| formula | case | theory | remark | shortest bond length Zr-O [Å] | longest bond length Zr-O [Å] | bond length Zr-Cl (to the adsorbate) [Å] |
|---|---|---|---|---|---|---|
| ZrO2(-111) (monoclinic, clean surface) | surface Zr atom (bonded to 6 O, and to Cl of the adsorbate; 0.8 Å below the adsorbate-free surface's top heavy atom; one of 2 alike) beside reacted SiMe3Cl (split into C3H9Si (on O) and Cl (on Zr)), adsorbed at a surface density of 0.75 × 10¹⁴ per cm² | r2SCAN+rVV10 | other products may be lower | 2.00 | 2.25 | 3.12 |